We ran PBE0-D3(BJ)//ωB97X-D3(BJ) on the GeBr2 + I channel of gas-phase GeBr2I dissociation (remark: not checked against measurements) and found that its bond dissociation energy at 0 K is 1.04 eV.
When an interstitial F atom complexed with substitutional Si on the Hf site in m-hafnia (charge -1, C1 symmetry, local vibrational mode: the 2nd highest of 4, mainly a stretch of O-Si) is calculated with r2SCAN (remark: its lab check passed, but had no case like this), the isotope shift of the harmonic wavenumber (³⁰Si in place of ²⁸Si at the defect's Si) is -12.7 cm-1 and the isotope shift of the harmonic wavenumber (¹⁸O in place of ¹⁶O at an O 1.60 Å from the defect's Si) is -19.9 cm-1.
We ran LAK on r²SCAN geometries on an O atom (bonded to 3 In and 1 Ga at 2.02 to 2.29 Å) in amorphous InGaZnO4 (undefected host, quenched structure no. 4) (remark: such values missed their lab check; a learned potential made the glass) and found that its quadrupole coupling C_Q of ¹⁷O is -1.18 MHz.
When an In atom (bonded to 6 O; 3.43 Å from the defect) at interstitial H (charge -1; as H on metal; nearest metals Zn at 1.7 Å, In at 1.8 Å, Zn at 2.5 Å, In at 2.8 Å and Zn at 3.3 Å) in amorphous In-Zn oxide (In:Zn = 1:1) is calculated with r2SCAN (remark: not checked against measurements; a learned potential made the glass; usually not the lowest form at this charge; without the cell's charged background, about 0.2 eV higher per unit of positive charge; with the core hole its sign may differ), the initial-state In 1s binding-energy shift (relative to its element's mean in the defect-free film) is -0.01 eV and the initial-state In 1s binding-energy shift (relative to the same atom without the defect) is -0.04 eV.